Simulation summary

Q: What does DFT-HSE06 give for La3Au2Sn4 [C2/m]?
A: The volume is 27.9 Å³/atom.